HSE gives BaGa<sub>3</sub>Si (space group No. 107) a C33 of 108.3 GPa, a C44 of 53.72 GPa, a Hill-averaged Poisson ratio of 0.228, a v<sub>L</sub> (polycrystal) of 4.367 km s⁻¹, a transverse acoustic velocity v<sub>T</sub> in polycrystalline form of 2.594 km s⁻¹ and a Θ<sub>D</sub> (elastic) of 305.2 K. GGA-PBEsol predicts that HfPdTe4 (space group P-3m1) has a C33 of 47.65 GPa, a C44 of 20.40 GPa, a directionally averaged resistivity–mean free path product of 34.53 10⁻¹⁶ Ω m², a ρλ perpendicular to the c-axis of 28.39 10⁻¹⁶ Ω m², a ρ × λ parallel to the c axis of 60.88 10⁻¹⁶ Ω m² and a Hill-averaged Poisson ratio of 0.250. GGA-PBEsol gives WTi2VC4 (space group R3m) a C33 of 543.0 GPa, a C44 of 230.6 GPa, a Hill-averaged Poisson ratio of 0.223, a v<sub>L</sub> (polycrystal) of 8.535 km s⁻¹, a transverse acoustic velocity v<sub>T</sub> in polycrystalline form of 5.097 km s⁻¹ and a Θ<sub>D</sub> (elastic) of 788.1 K. GGA-PBEsol predicts that HfGaAs (space group No. 129) has a C33 of 167.7 GPa, a C44 of 26.52 GPa, an unscreened plasma energy averaged over polarisation directions of 5.892 eV, an intraband plasma frequency ω<sub>p</sub> (E ∥ ab) of 6.050 eV, an unscreened plasma frequency along c of 5.562 eV and a directionally averaged resistivity–mean free path product of 9.870 10⁻¹⁶ Ω m².